First-principles data

crystal & system & method & remark & isotropic hyperfine coupling to arsenic-75 [MHz] & axial component T of the As-75 hyperfine tensor (A∥ = a$_{iso}$ + 2T) [MHz] \\
\hline
zinc blende GaAs & complex formed by a vacancy on the arsenic sublattice and a vacancy on the gallium sublattice (VAs–VGa), charge +1, spin 1/2, about Cs symmetry, nucleus: As with 4 Ga at 2.45 to 2.47 Å, 4.08 Å from the atom with the most spin, mean of 2 alike & DD-PBE0 on HSE06 geometries & sensitive to the k-mesh; the isotropic part lacks core polarization & 9.77 & 17.8 \\